Calculated properties

rev-vdW-DF2 run on AlH(CH₃)₂_ads → AlH(CH₃)_ads + CH₃_ads on the Al/Ir-terminated (110) face of IrAl (areal density of preadsorbed Ir = 15.6 nm⁻²), lateral cell area: 1.02 nm² (remark: this method missed its lab check on clean surfaces' barriers; a bond is so stretched that an adsorbate may be little more than its pieces; an adsorbed state may be short-lived; further bonds break past the saddle) finished: reverse activation barrier from the separately adsorbed products = 1.13 eV